Calculated properties

With transition-state theory on rev-vdW-DF2 on r²SCAN+rVV10 geometries, we obtain for one H2O molecule in GeSe (amorphous) (remark: not checked against measurements; a learned potential made the glass; may hold only below about 10^4 Pa; uncertain by an order of magnitude or more; a real film may be far more permeable; in some cells a lower path may be missing, or what the saddle joins is unconfirmed, or the barrier is only a lower bound for its path) a log10 of the permeability in mol/(m s Pa) (dilute gas, 25 °C, median over 5 cells) of -29.4. Calculations on one HF molecule in Si30B8O72 glass (a borosilicate with cation ratio B:Si = 4:15) with transition-state theory on PBE0-D3(BJ) on r²SCAN+rVV10 geometries (remark: not checked against measurements; the glass is a bond-switching model; uncertain by an order of magnitude or more; a real film may be far more permeable; in some cells one of the path's saddles is unconfirmed, so the barrier may be too low) yield a log10 of the permeability in mol/(m s Pa) (dilute gas, 200 °C, median over 5 cells) of -17.0, a log10 of the permeability in mol/(m s Pa) (dilute gas, 400 °C, median over 5 cells) of -16.4 and a log10 of the permeability in mol/(m s Pa) (dilute gas, 900 °C, median over 5 cells) of -15.7. With transition-state theory on rev-vdW-DF2 on r²SCAN+rVV10 geometries, we obtain for one Xe atom in TiSi2O6 (amorphous) (remark: not checked against measurements; a learned potential made the glass; uncertain by an order of magnitude or more; a real film may be far more permeable) a log10 of the permeability in mol/(m s Pa) (dilute gas, 25 °C, median over 5 cells) of -60.6, a log10 of the permeability in mol/(m s Pa) (dilute gas, 200 °C, median over 5 cells) of -43.6, a log10 of the permeability in mol/(m s Pa) (dilute gas, 400 °C, median over 5 cells) of -34.9 and a log10 of the permeability in mol/(m s Pa) (dilute gas, 900 °C, median over 5 cells) of -26.2. Calculations on one Ne atom in GeSe2 (amorphous) (diffusion bottleneck in a single cell, its center 2.06 Å from the closest atom of the guest-free glass, closest contact d(Ne–Se) = 2.75 Å) with transition-state theory on r²SCAN+rVV10 (remark: not checked against measurements; a learned potential made the glass; the top is approximate, as no saddle converged; uncertain by an order of magnitude or more; a real film may be far more permeable) yield a log10 of the permeability in mol/(m s Pa) (that cell's, dilute gas, 25 °C) of -21.9, a log10 of the permeability in mol/(m s Pa) (that cell's, dilute gas, 200 °C) of -18.9 and a log10 of the permeability in mol/(m s Pa) (that cell's, dilute gas, 400 °C) of -17.3. With transition-state theory on r²SCAN+rVV10, we obtain for one HF molecule in GeS2 (amorphous) (at one cell's bottleneck, in a ring of 8 Ge and 8 S atoms, centred 2.41 Å from the nearest atom of the undisturbed glass, closest contact H to S 1.97 Å) (remark: not checked against measurements; a learned potential made the glass; may hold only below about 10^4 Pa; uncertain by an order of magnitude or more; a real film may be far more permeable) a log10 of the permeability in mol/(m s Pa) (that cell's, dilute gas, 25 °C) of -14.9.